DFT results

crystal, space group, case, method, result
Sc3Ru2Ga, P4/mmm, +1% biaxial strain in the (001) plane, r²SCAN+D3(BJ)-ATM, average DOS within approximately ±0.2 eV of the Fermi level 0.463 states/eV per atom; strain energy per atom 2.336 meV per atom; average of the two in-plane principal stresses (tension taken as positive) 2.060 GPa
tetragonal Pt₃PdNi₄, P4mm, -, EAM (force field), bulk modulus B 201 GPa